DFT results

orthorhombic InSc2Y3N6 [Pmm2, No. 25] / DFT (r2SCAN) / mass density: 5.784 g/cc / mean NN distance: 2.328 Å / cell length a: 3.343 Å / unit-cell edge length b: 4.766 Å / lattice parameter c: 10.01 Å / average bond length from Sc to its 6 closest atoms: 2.318 Å